Simulation summary

Compound	Symmetry	Method	Kurtz–Perry effective second-harmonic generation coefficient dKP [pm/V]	Maximum second-order NLO coefficient d for co-polarized fundamental and SH waves [pm/V]	Miller δ [pm/V]
La2BaGe2S8	Cc	r2SCAN	4.36	8.65	0.057
NbO2F	Ima2	r2SCAN	17.5	35.3	0.518
BaB2S4	Cc	r2SCAN	7.03	11.8	0.159
AgAlSiSe4	I-4	r2SCAN	16.5	22.5	0.107